{"compound": "Bi2Sb3As3O12", "space_group": "P-1", "method": "r2SCAN meta-GGA", "formation energy per atom [eV/atom]": -1.33}